one additional S atom incorporated in an amorphous WN matrix (mean over cells) was studied in r²SCAN on a learned potential's geometries (remark: a learned potential made the glass; too high, as those sites weren't relaxed in DFT), where its median energy of the non-lowest sites above the most stable equals 3.79 eV.
Within LAK on r²SCAN geometries, a Zn atom (bonded to 4 O; 2.37 Å from the defect) at interstitial H (charge -1; as H on metal; nearest metals Zn at 1.7 Å, Zn at 2.0 Å, Zn at 2.4 Å, Zn at 2.5 Å and Zn at 2.9 Å) in amorphous gallium zinc oxide with an atomic Ga:Zn ratio of 1:5 (remark: such values missed their lab check; a learned potential made the glass; usually not the lowest form at this charge; the sign means little, as η is near 1) is found to have a ⁶⁷Zn NMR quadrupolar coupling parameter C_Q of 23.1 MHz.